Q: What does r2SCAN give for aluminum(III) oxide (010) in Pnnm, orthorhombic (19.4 Å film) (remark: doubtful: it includes the strain energy of another functional's geometry)?
A: The γ_surf is 1.83 J/m2.
As measured, Al2O3 (phase not stated) has a mean surface energy of 0.905 J/m² (face).